Crystal & Symmetry & Theory & Remark & Mixing enthalpy with respect to Cmcm Mg$_{3}$Ga and Cmcm Cd$_{3}$Ga [meV/atom] \\
\hline
MgCd5Ga2 & Amm2 & r²SCAN & doubtful: the cell and its end members may not have kept one structure & -11.28 \\
orthorhombic GaCd$_{2}$Mg & Cmcm & LDA & doubtful: it includes the strain energy of another functional's geometry & -62.56 \\